DFT results

W2SnHfN4O4 [No. 8]; DFT (PBE); enthalpy of formation: -1.32 eV per atom